Computed values

[DFT (r2SCAN)] ordered Sn0.1Ge0.3Si0.6 in No. 44: formation energy from the elements = 0.05 eV per atom
[vdW-DF2] AuPS2 in No. 6, biaxial ε∥ = +1%, (100) plane: strain energy per atom = 1.419 meV atom⁻¹, mean in-plane stress (negative in compression) = 0.941 GPa
[DFT (LDA)] Tl2AsBi in I-42d: density of states within about 0.2 eV of the Fermi energy = 0.151 states/eV per atom
[WC] Zn3Co in No. 139: density of states within about 0.2 eV of the Fermi energy = 0.552 states/eV per atom, Fermi velocity averaged over the Fermi surface = 3.714 10⁵ m/s